Computed values

| formula | symmetry | case | method | remark | top optical phonon [cm-1] |
|---|---|---|---|---|---|
| Zr₆GaAl | P6̄m2 | - | DFT-PBEsol | without LO-TO splitting | 264 |
| infinite-layer LaNiO₂ | - | -2% biaxial strain parallel to (100) | DFT-r2SCAN | doubtful; without LO-TO splitting | 611 |
| LaFeF6 | Fm-3m | - | DFT-r2SCAN | without LO-TO splitting | 607 |
| zirconium diselenide (ZrSe₂) | R3̄m | - | rVV10 | without LO-TO splitting | 232 |
| NiInSn | Ima2 | in the AgInSn lattice | DFT-r2SCAN | without LO-TO splitting | 110 |
| Ba4Zr3PbO12 | Im-3m | -1.6% uniaxial strain along [111] | SevenNet-l3i5 (machine-learned potential) | without LO-TO splitting | 744 |
| GaSb₂O₄Br | P4/mmm | - | DFT-PBEsol | without LO-TO splitting | 590 |
| NaBe₄As₃ | P4/mmm | - | DFT-PBEsol | without LO-TO splitting | 559 |
| MgYScPt₂ | I4̄m2 | +1.5% biaxial strain parallel to (001) | DFT-PBEsol | without LO-TO splitting | 335 |
| AlGaSnI6 | R3 | +1% uniaxial strain along [1-100] | PET-OMat-S+D3(BJ) (machine-learned potential) | without LO-TO splitting | 365 |
| TaSbO₅ | P4/nmm | - | MACE-MPA-0 (machine-learned potential) | without LO-TO splitting | 894 |
| D022 TaAl3 | I4/mmm | +2% biaxial strain in the (001) plane | EAM (force field) | without LO-TO splitting | 273 |